First-principles data

| formula | symmetry | case | method | remark | result |
|---|---|---|---|---|---|
| BiNi12Sn3 | P4/mmm, no. 123 | Zn incorporated on the Ni sublattice (site 3 of 5), dopant: Zn, 8.33% | vdW-DF3-opt1 | - | DOS within ~0.4 eV of EF 0.690 states/eV per atom |
| Ge4SiSn7 | P3m1, no. 156 | neutral Ge monovacancy (site 2 of 4), periodic cell with 36 atoms | r²SCAN | - | DOS within ~0.4 eV of EF 0.217 states/eV per atom |
| Au2BiMg | P4/mmm, no. 123 | neutral Mg antisite on the Au site, periodic cell with 32 atoms | HSE | doubtful | DOS within ~0.4 eV of EF 0.286 states/eV per atom |
| LaPo2Y | P4/mmm, no. 123 | - | r2SCAN+rVV10+SOC | - | DOS within ~0.4 eV of EF 0.688 states/eV per atom |
| Mg8Ru4Al3In | Imm2 | - | GGA-PBEsol | - | DOS within ~0.4 eV of EF 0.529 states/eV per atom; formation energy referenced to the P63/mmc phases of Mg2RuIn and Mg2RuAl 5.784 meV/atom |
| Ti2Ni | Fd-3m | Mo substituting for Ti (6-fold site), 1 in 16 | HSE | - | DOS within ~0.4 eV of EF 0.619 states/eV per atom |
| AuBaGaZn2 | I4mm, no. 107 | Eu incorporated on the Ba sublattice, 1/5 substitution | r²SCAN | - | DOS within ~0.4 eV of EF 0.638 states/eV per atom; spin polarization near EF 29.96 %; M_tot per cell 7.401 Bohr magnetons; maximum local spin moment 6.908 Bohr magnetons |
| Cr3N7Ti2Zr2 | R3m, no. 160 | - | optB88-vdW | - | DOS within ~0.4 eV of EF 0.382 states/eV per atom; spin polarization near EF 4.36 %; maximum local spin moment 2.456 Bohr magnetons |
| Ag3GaSr | I4mm, no. 107 | neutral Ga self-interstitial, periodic cell with 25 atoms | r²SCAN | - | DOS within ~0.4 eV of EF 0.389 states/eV per atom |
| Y2Fe2CSi2 | C2/m | neutral Y vacancy, 28-atom cell | HSE12 | - | DOS within ~0.4 eV of EF 0.267 states/eV per atom |
| Hf3N2Sn | P63/mmc, no. 194 | neutral Hf monovacancy (6-fold site), periodic cell with 36 atoms | HISS | - | DOS within ~0.4 eV of EF 0.240 states/eV per atom |
| In2LaPd9 | P4/mmm, no. 123 | Ga incorporated on the In sublattice, 1/4 substitution | HSE | - | DOS within ~0.4 eV of EF 0.397 states/eV per atom |
| LaAuIn5 | P4/mmm | Al substituting for In (12-fold site), 1 in 20 | GGA-PBEsol | - | DOS within ~0.4 eV of EF 0.439 states/eV per atom |
| PdTa3V2 | Cmmm, no. 65 | - | DFT-LDA | - | DOS within ~0.4 eV of EF 1.020 states/eV per atom |
| Nb3Au2 | I4/mmm | W substituting for Nb (next to 2 Au and 12 Nb), 3.7% W | SG4 | - | DOS within ~0.4 eV of EF 0.644 states/eV per atom |
| ordered Sn0.5Ge0.125Si0.375 | R3m, no. 160 | In incorporated on the Sn sublattice (site 1 of 4), 1/16 substitution | rMS-RPBEl | - | DOS within ~0.4 eV of EF 0.197 states/eV per atom |
| GaSiZr4 | I422, no. 97 | - | r²SCAN | - | DOS within ~0.4 eV of EF 0.764 states/eV per atom; GH 79.33 GPa; isotropic Young's modulus in the Voigt–Reuss–Hill (VRH) scheme 195.1 GPa; elastic stiffness constant C11 198.7 GPa; elastic stiffness constant C12 73.10 GPa; elastic stiffness constant C13 79.40 GPa |
| Ag4Cu4Rh | I4/mmm, no. 139 | - | r²SCAN | - | DOS within ~0.4 eV of EF 0.415 states/eV per atom; formation energy referenced to the I4/mmm phases of RhCu8 and RhAg8 113.5 meV/atom |
| Al3Cu2NiZr3 | P31m, no. 157 | - | OFR2 | - | DOS within ~0.4 eV of EF 0.567 states/eV per atom |
| Mo3Ti2 | R-3m, no. 166 | Nb incorporated on the Mo sublattice (8-fold site), 1/21 substitution | HSE | - | DOS within ~0.4 eV of EF 0.829 states/eV per atom |
| C15 TaV2 | - | Ca incorporated on the Ta sublattice, 1/8 substitution | r2SCAN+SOC | - | DOS within ~0.4 eV of EF 1.268 states/eV per atom |
| Co3Ir5Ru4 | P3m1, no. 156 | - | GGA-PBEsol | - | DOS within ~0.4 eV of EF 1.081 states/eV per atom; spin polarization near EF -1.34 %; maximum local spin moment 1.413 Bohr magnetons |
| Hf2N4Ti3 | P-3m1, no. 164 | - | HSE | - | DOS within ~0.4 eV of EF 0.328 states/eV per atom |
| CoFe4IrSi2 | P-4m2, no. 115 | Sn incorporated on the Si sublattice, 1/8 substitution | HSE | - | DOS within ~0.4 eV of EF 0.238 states/eV per atom; spin polarization near EF 18.84 %; M_tot per cell 48 Bohr magnetons; maximum local spin moment 3.190 Bohr magnetons |